Simulation summary

Crystal	System	Theory	Remark	Hirshfeld charge on the Cr atom [e]	Hirshfeld charge on each carbonyl ligand [e]	Hirshfeld charge on the trimethylamine ligand [e]	Hirshfeld spin population on the Cr atom	Hirshfeld spin population on each carbonyl ligand	Hirshfeld spin population on the trimethylamine ligand
gaseous Cr(CO)4(NMe3)⁺	quartet, cation of: tetracarbonyl(trimethylamine)chromium	ωB97X-D3(BJ)	a ground state's spin is unsure	0.32	0.09	0.33	2.62	0.07	0.09